At the transition-state theory on optB88-vdW//r2SCAN+rVV10 level, the reaction O-H* + MoCl5 → O-MoCl4* + HCl at a full inhibitor layer of trimethoxy(propyl)silane (bound by Si(nPr)(OMe)3 + H* → SiC5H13O2* + CH4O; 2.8 per nm²), less one molecule per cell, on a-SiO2 (4.1 OH/nm²) (1.45 nm² supercell, gas pressure 10 Pa) (remark: not checked against measurements; one patch of a glass that a learned potential made; the slab has a lower form; with estimated vibrations) shows a common logarithm of the net per-site reaction rate in s⁻¹ at 250 °C, competition from other reactions ignored of 1.8, a common logarithm of the net per-site reaction rate in s⁻¹ at 400 °C, competition from other reactions ignored of 1.2 and a common logarithm of the net per-site reaction rate in s⁻¹ at 550 °C, competition from other reactions ignored of 0.8.
According to transition-state theory on r2SCAN+rVV10, the reaction C3H8Cl2NSi* + H* → C3H9Cl2NSi at a full inhibitor layer of trichloro(propyl)silane (bound by Si(nPr)Cl3 + H* → SiC3H7Cl2* + HCl; 2.6 per nm²) on amorphous Si3N4 with surface densities of 4.3 NH2 and 4.3 NH per nm² (slab cell with a surface area of 1.16 nm²) (remark: this method missed its lab check on layers' densities and losses; its edge-sharing tetrahedra may be unusually reactive; one patch of a glass that a learned potential made; other bonds change too; the loss may only thin the layer; the slab has a lower form) has a common logarithm of the net per-site reaction rate in s⁻¹ at 150 °C, competition from other reactions ignored of -19.3, a common logarithm of the net per-site reaction rate in s⁻¹ at 250 °C, competition from other reactions ignored of -13.1, a common logarithm of the net per-site reaction rate in s⁻¹ at 350 °C, competition from other reactions ignored of -8.8 and a common logarithm of the net per-site reaction rate in s⁻¹ at 450 °C, competition from other reactions ignored of -5.7.
At the transition-state theory on ωB97M-V//r2SCAN+rVV10 level, the reaction O-H* + Hf(NMe2)4 → O-Hf(NMe2)3* + HNMe2 (Hf(NMe2)4 = tetrakis(dimethylamido)hafnium) at a full inhibitor layer of 3-hexyne (bound by hexyne + H* → C6H11*; 2.5 per nm²), less one molecule per cell, on a-HfO2 (6.7 OH/nm²) (1.19 nm² supercell, gas pressure 10 Pa) (remark: not checked against measurements; one patch of a glass that a learned potential made; with estimated vibrations) shows a common logarithm of the net per-site reaction rate in s⁻¹ at 150 °C, competition from other reactions ignored of 3.5, a common logarithm of the net per-site reaction rate in s⁻¹ at 250 °C, competition from other reactions ignored of 1.5 and a common logarithm of the net per-site reaction rate in s⁻¹ at 350 °C, competition from other reactions ignored of 0.2.
At the transition-state theory on ωB97M-V//r2SCAN+rVV10 level, the reaction O-H* + Mo(cht)(CO)3 → O-Mo(CO)3(cht·H)* (Mo(cht)(CO)3 = tricarbonyl(cycloheptatriene)molybdenum) on a-Al2O3 (7.2 OH/nm²) (1.11 nm² supercell, gas pressure 10 Pa) (remark: r2SCAN+rVV10 missed its lab check on sticking probabilities; a lower path may exist; includes a surface proton's move; one patch of a glass that a learned potential made; the product can fall back, so it assumes a further step that takes 1 s; the slab has a lower form; with estimated vibrations) shows a common logarithm of the net per-site reaction rate in s⁻¹ at 150 °C, competition from other reactions ignored of -11.2, a common logarithm of the net per-site reaction rate in s⁻¹ at 250 °C, competition from other reactions ignored of -12.0, a common logarithm of the net per-site reaction rate in s⁻¹ at 350 °C, competition from other reactions ignored of -12.5 and a common logarithm of the net per-site reaction rate in s⁻¹ at 450 °C, competition from other reactions ignored of -12.9.
At the transition-state theory on optB88-vdW//r2SCAN+rVV10 level, the reaction [S]* + Hf(OtBu)4 → OtBu* + [S]Hf(OtBu)3* (Hf(OtBu)4 = tetrakis(tert-butoxo)hafnium) at a full inhibitor layer of butanethiol (bound by BuSH → C4H9* + S* + ½ H2; 2.7 per nm²), less one molecule per cell, on bare W(110) surface (1.48 nm² supercell, gas pressure 10 Pa) (remark: not checked against measurements; from a constrained structure, not a true saddle; the product can fall back, so it assumes a further step that takes 1 s; the separated products may be too high; with estimated vibrations) shows a common logarithm of the net per-site reaction rate in s⁻¹ at 150 °C, competition from other reactions ignored of -11.7, a common logarithm of the net per-site reaction rate in s⁻¹ at 250 °C, competition from other reactions ignored of -13.3 and a common logarithm of the net per-site reaction rate in s⁻¹ at 350 °C, competition from other reactions ignored of -14.6.
At the transition-state theory on r2SCAN+rVV10 level, the reaction SiMe3(NMe2) → SiMe3* + NMe2* (SiMe3(NMe2) = (dimethylamino)trimethylsilane) on bare Cu(111) surface (0.88 nm² supercell, gas pressure 10 Pa) (remark: this method missed its lab check on sticking probabilities; the product can fall back, so it assumes a further step that takes 1 s; with estimated vibrations) shows a common logarithm of the net per-site reaction rate in s⁻¹ at 150 °C, competition from other reactions ignored of -10.8, a common logarithm of the net per-site reaction rate in s⁻¹ at 250 °C, competition from other reactions ignored of -9.1, a common logarithm of the net per-site reaction rate in s⁻¹ at 350 °C, competition from other reactions ignored of -9.4 and a common logarithm of the net per-site reaction rate in s⁻¹ at 450 °C, competition from other reactions ignored of -9.9.
According to transition-state theory on r2SCAN+rVV10, the reaction [C6H6N]* + MoCp2H2 → H* + [C6H6N]MoH(C5H5)2 (MoCp2H2 = bis(cyclopentadienyl)dihydridomolybdenum) at a full inhibitor layer of aniline (bound by aniline → C6H6N* + ½ H2; 4.5 per nm²) on TiN (100), bare (1.78 nm² supercell, gas pressure 10 Pa) (remark: not checked against measurements; from a constrained structure, not a true saddle; its electronic state is in doubt; the final products' energy is unknown; with estimated vibrations) has a common logarithm of the net per-site reaction rate in s⁻¹ at 150 °C, competition from other reactions ignored of -54.4, a common logarithm of the net per-site reaction rate in s⁻¹ at 250 °C, competition from other reactions ignored of -44.2 and a common logarithm of the net per-site reaction rate in s⁻¹ at 350 °C, competition from other reactions ignored of -37.2.
According to transition-state theory on r2SCAN+rVV10, the reaction aniline → C6H6N* + H* (by C-H scission, with the H going to the surface's O) on Mo(110) + (2×1)-O(3-fold hollow) at θ = 1/2 (1.12 nm² supercell, gas pressure 10 Pa) (remark: this method missed its lab check on sticking probabilities; the product can fall back, so it assumes a further step that takes 1 s; with estimated vibrations) has a common logarithm of the net per-site reaction rate in s⁻¹ at 150 °C, competition from other reactions ignored of -6.1, a common logarithm of the net per-site reaction rate in s⁻¹ at 250 °C, competition from other reactions ignored of -6.5, a common logarithm of the net per-site reaction rate in s⁻¹ at 350 °C, competition from other reactions ignored of -7.8 and a common logarithm of the net per-site reaction rate in s⁻¹ at 450 °C, competition from other reactions ignored of -8.7.
At the transition-state theory on optB88-vdW//r2SCAN+rVV10 level, the reaction [C6H5N]H* + Ru(EtCp)2 → [C6H5N]Ru(EtCp)* + EtCpH (Ru(EtCp)2 = bis(ethylcyclopentadienyl)ruthenium) at a full inhibitor layer of aniline (bound by aniline + OH* → C6H6N* + H2O; 2.7 per nm²), less one molecule per cell, on amorphous TiO2 with 4.1 OH per nm² (1.46 nm² cell, gas at 10 Pa) (remark: not checked against measurements; an unconfirmed saddle; one patch of a glass that a learned potential made; the separated products may be too high; with estimated vibrations) shows a common logarithm of the net per-site reaction rate in s⁻¹ at 150 °C, competition from other reactions ignored of -11.4, a common logarithm of the net per-site reaction rate in s⁻¹ at 250 °C, competition from other reactions ignored of -8.2 and a common logarithm of the net per-site reaction rate in s⁻¹ at 350 °C, competition from other reactions ignored of -6.9.
According to transition-state theory on optB88-vdW//r2SCAN+rVV10, the reaction Ru(tmm)(CO)3 → C7H5O3Ru* + H* (by C-H scission; Ru(tmm)(CO)3 = tricarbonyl(trimethylenemethane)ruthenium) at a full inhibitor layer of iodoethane (bound by EtI → C2H4* + I* + ½ H2; 2.5 per nm²) on bare Ru(0001) surface (1.57 nm² supercell, gas pressure 10 Pa) (remark: not checked against measurements; an unconfirmed saddle; assumes that the H is carried off; with estimated vibrations) has a common logarithm of the net per-site reaction rate in s⁻¹ at 150 °C, competition from other reactions ignored of -9.5, a common logarithm of the net per-site reaction rate in s⁻¹ at 250 °C, competition from other reactions ignored of -7.9 and a common logarithm of the net per-site reaction rate in s⁻¹ at 350 °C, competition from other reactions ignored of -6.8.
According to transition-state theory on HSE06-D3(BJ)//r2SCAN+rVV10, the reaction Hf(OiPr)4 → Hf(OiPr)3* + OiPr* (Hf(OiPr)4 = tetraisopropoxohafnium) on amorphous MoO3 with 4.1 OH per nm² (a model of molybdenum's native oxide) (1.46 nm² cell, gas at 10 Pa) (remark: r2SCAN+rVV10 missed its lab check on sticking probabilities; crowded by its periodic images; from a constrained structure, not a true saddle; includes a rearrangement of the surface; one patch of a glass that a learned potential made; the product can fall back, so it assumes a further step that takes 1 s; with estimated vibrations) has a common logarithm of the net per-site reaction rate in s⁻¹ at 150 °C, competition from other reactions ignored of -0.3, a common logarithm of the net per-site reaction rate in s⁻¹ at 250 °C, competition from other reactions ignored of -1.3, a common logarithm of the net per-site reaction rate in s⁻¹ at 350 °C, competition from other reactions ignored of -3.9 and a common logarithm of the net per-site reaction rate in s⁻¹ at 450 °C, competition from other reactions ignored of -5.8.